SCAN+rVV10 run on KNa2VO4 in I-42m finished: effective mass of electrons = 2.25 mₑ
hybrid DFT (HSE06) run on ZrCo5 in F-43m, uniaxially strained by -3.6% along [111] finished: magnetic moment per atom = 1.29 Bohr magnetons per atom
LDA+SOC run on CsKCa2P2 in P4mm finished: volume per atom = 30.6 Å³/atom
DFT (r2SCAN) run on In4NSb3 in I222 (remark: doubtful: it includes the strain energy of another functional's geometry) finished: enthalpy of formation = 0.22 eV atom⁻¹